r2SCAN gives VAu3 (R-3m) an electronic density of states near the Fermi level (within about 0.4 eV) of 0.796 states/eV per atom, a spin polarization P close to the Fermi level of 53.97 % and a highest spin moment of any atom of 2.828 μB. BEEF-vdW predicts that Ga2 Se3 Te1 Tl2 (R3m) (remark: doubtful: the gap is so narrow that the bands may be crossed or inverted) has a calculated band gap Eg of 0.13 eV. PBEsol predicts that titanium molybdenum silicide (Ti3MoSi2) (Cmmm) has a frequency of the lowest Γ-point optical mode (negative values denote imaginary frequencies) of 163.2 1/cm, an e-ph coupling constant of 0.596 and an average distance an electron travels between collisions at room temperature of 2.444 nm. PBEsol gives magnesium mercury zinc telluride (MgHgZnTe3) (Cm) a bulk modulus of 42 GPa. PBEsol predicts that barium arsenide (BaAs2) (C2/c) has an avg. 1NN shell distance (As site) of 2.586 Å. LDA predicts that Ni1 P2 Si1 (P-4m2) has an atomic volume of 16.2 A^3/atom. BEEF-vdW gives the Ba-Cd-La compound BaCd4La (F-43m) an E_form of -0.30 eV atom⁻¹. r2SCAN predicts that the Ca-La-Ni compound CaLaNi (Cmcm) has an electronic density of states near the Fermi level (within about 0.2 eV) of 0.830 states/eV per atom. PBEsol gives strontium gold arsenide (Sr2AuAs) (R-3m) (remark: doubtful: the gap is so narrow that the bands may be inverted) an effective mass of electrons of 0.19 mₑ. MS-PBEl gives Zr5NbN6 (P-6m2) an atomic volume of 11.8 A^3/atom. r2SCAN predicts that the Rh-Ag-In compound Rh2AgIn3 (P4/mmm) has a ρ0 × λ (∥ c) of 11.70 10⁻¹⁶ Ω m². HSE06 gives Al3 As1 In1 Sb3 (Cm) a frequency of the lowest Γ-point optical mode (negative values denote imaginary frequencies) of 43.78 1/cm. PET-OMAD-S (machine-learned potential) predicts that K4 Li4 Se3 Te1 (Pm) has a Voigt–Reuss–Hill shear modulus of 14.76 GPa, a polycrystalline Young's modulus (Hill) of 36.45 GPa, an ω_max(Γ) of the simulation cell of 322.0 1/cm, an energy of mixing ΔE_mix (reference states: KLiTe and KLiSe, both in space group Pnma) of 8.923 meV per atom, a Poisson's ratio (Hill) of 0.235 and a vL (polycrystal) of 3.694 km/s. PBEsol predicts that Al4 As1 In1 Sb4 (R3m) has an E_form of -0.14 eV atom⁻¹. HSE06 predicts that Hg1 Na2 S4 Si1 (I-42m) (-4.5% axial strain in the [110] direction) has an atomic volume of 23.8 A^3/atom. PET-OMAD-S (machine-learned potential) gives gallium aluminum phosphide (GaAlP2) (P2/m) a bulk modulus of 74 GPa. HSE06 gives C2 Ga2 Ti3 V1 (P3m1) an electronic density of states near the Fermi level (within about 0.2 eV) of 0.298 states/eV per atom. N12-SX predicts that B2 CoGa (+3% biaxial strain parallel to (111), zero out-of-plane strain) has an electronic density of states near the Fermi level (within about 0.2 eV) of 0.267 states/eV per atom, a mean Fermi speed of 4.585 10⁵ m/s, a strain energy of 28.06 meV per atom and an average in-plane stress (σxx + σyy)/2 (tensile > 0) of 12.67 GPa. PBEsol gives ZnSc2Zr (P4/mmm) a frequency of the lowest Γ-point optical mode (negative values denote imaginary frequencies) of 124.0 1/cm, a basal-plane resistivity due to electron-phonon scattering at room temperature of 62.37 μΩ cm, a 300 K lattice-scattering resistivity along c of 82.17 μΩ cm, an e-ph coupling constant of 0.751 and an average distance an electron travels between collisions at room temperature of 2.441 nm. PET-OMat-S (machine-learned potential) predicts that the La-Hf-Au-Ga compound LaHfAu2Ga2 (P-6m2) has an E_form of -0.67 eV atom⁻¹. optB88-vdW predicts that InGaSSe (R3m) has an effective mass of electrons of 0.13 mₑ. PBEsol gives As1 Hf1 P2 Ta2 (Amm2) an E_form of -0.92 eV atom⁻¹. PBEsol predicts that the Sc-Cu-Al-In compound Sc6Cu4AlIn (I4/mmm) has an E_form of -0.34 eV atom⁻¹. PBEsol gives Hg2 S4 Se1 Zn3 (R3m) (remark: without LO-TO splitting) a top zone-centre optical mode of 327 1/cm. LDA gives Br2 C1 Y2 (R-3m) a frequency of the lowest Γ-point optical mode (negative values denote imaginary frequencies) of 82.41 1/cm. MACE-MPA-0 (machine-learned potential) gives the Hf-Pd compound HfPd3 (Pm-3m) an ω_max(Γ) of the simulation cell of 213.2 1/cm. r2SCAN50 gives Al4 As1 Sb3 (Pmm2) a calculated minimum vertical band gap of 3.419 eV. r2SCAN predicts that tin germanide (SnGe) (P-6m2) has an electronic density of states near the Fermi level (within about 0.2 eV) of 0.025 states/eV per atom. r2SCAN+D4 predicts that lithium copper gallium fluoride (Li2CuGaF6) (C2/m) (remark: without LO-TO splitting) has a top zone-centre optical mode of 577 1/cm. PBEsol predicts that lead tin sulfide (Pb2SnS3) (P2_1/m) has a frequency of the lowest Γ-point optical mode (negative values denote imaginary frequencies) of 41.66 1/cm. r2SCAN predicts that Ir1 Ni4 Pt1 Ru2 Si4 (I4mm) (remark: doubtful: the cells may be in different spin or electronic states, so their differences needn't come from the stated change) has an atomic volume of 12.3 A^3/atom. r2SCAN+rVV10 predicts that nickel copper telluride (NiCuTe) (P4/nmm) has an electronic density of states near the Fermi level (within about 0.2 eV) of 0.461 states/eV per atom.